DFT results

## monoclinic O2Zr, O_i–Nb_Zr, charge 0, spin 1/2, about C1 symmetry, nucleus: Zr with 8 O at 2.05 to 2.38 Å, 2.19 Å from the atom with the most spin
HSE06 results
remark: this charge is never the stable one; the isotropic part lacks core polarization
axial ⁹¹Zr hyperfine coupling b (A∥ = a + 2b): 0.50 MHz